Simulation summary

Task: estimate the r²SCAN+rVV10 result for the (100) surface of Nb2Fe (I4/mmm) (4.7 Å film) (remark: doubtful: it includes the strain energy of another functional's geometry).
Answer: E_surf 2.7 J m⁻²

Q: What does PET-OMAD-S (machine-learned potential) give for a (010) slab of Au₃Sb₂ (Ibam) (17.0 Å thick film)?
A: The E_surf is 0.4 J m⁻².

Task: estimate the SevenNet-0 (machine-learned potential) result for a (110) slab of HfNiPd (I4mm) (9.3 Å thick film).
Answer: E_surf 1.3 J m⁻²

Task: estimate the DFT-PBEsol result for a (112̄0) slab of ordered Cd₀.₂₅Hg₀.₇₅S₀.₅Te₀.₅ (R3m) (10.9 Å thick film).
Answer: E_surf 0.1 J m⁻²

Q: What does revTPSS give for a (112̄0) slab of PbS (P6₃/mmc) (10.2 Å thick film) (remark: doubtful: it includes the strain energy of another functional's geometry)?
A: The E_surf is 0.4 J m⁻².

Task: estimate the PET-MAD-S 1.6 (machine-learned potential) result for a (0001) slab of GaIn₈Mg₆ (R3̄) (12.2 Å thick film).
Answer: E_surf 0.4 J m⁻²

Task: estimate the DFT (r2SCAN) result for a (100) slab of InNi₈ (I4/mmm) (7.6 Å thick film).
Answer: E_surf 2.3 J m⁻²

Q: What does PET-OMat-S (machine-learned potential) give for a (112̄0) slab of IrLaNi₂ (R3m) (4.2 Å thick film)?
A: The E_surf is 1.5 J m⁻².